With r2SCAN+U+rVV10, we obtain for KTiVCl₆ (space group No. 15) a net magnetic moment of 0.00 μB per atom.
Calculations on Na2TiGeO5 (space group P4/nmm) with DFT-r2SCAN yield a distance to the next valence band of 0.47 eV.
Calculations on Y₂Pd₃AlSi₄ (space group No. 115) with DFT-r2SCAN yield a mean Bader charge (Y) of 1.75 e, a mean Bader charge (Pd) of -1.29 e, a mean Bader charge (Al) of 1.82 e and a mean Bader charge (Si) of -0.36 e.
Calculations on Sr3CaTc2N6 (space group P-3m1) with DFT-r2SCAN yield an energy above hull of 43 meV/atom, a cohesive energy of 4.89 eV/atom and a density of 4.33 g/cm³.